First-principles data

Au<sub>i</sub> in wurtzite CdS (P6<sub>3</sub>mc, no. 186) was studied in DD-RSH-CAM (remark: a lower state may be missing; this method missed its lab check), where its highest stable charge q equals 1 e and its minimum stable charge state equals 0.00 e.
Within r2SCAN with HSE06 band edges, P<sub>O</sub> in HfSiO<sub>4</sub> (I4<sub>1</sub>/amd, no. 141) (remark: this method missed its lab check) is found to have a highest stable charge q of 7 e.
Sc<sub>Sb</sub> in stibnite Sb<sub>2</sub>S<sub>3</sub> (Wyckoff 4c, CN = 5 (S), d<sub>avg</sub> = 2.70 Å) was studied in HSE06 hybrid DFT (remark: a further charge may be stable), where its highest stable charge q equals 2 e and its minimum stable charge state equals -2 e.
Within r2SCAN with HSE06 band edges, Ru<sub>Al</sub> in gallium aluminum phosphide Ga<sub>3</sub>AlP<sub>4</sub> (P-43m, no. 215) (alloy with ordered site occupancies) is found to have a highest stable charge q of 1 e.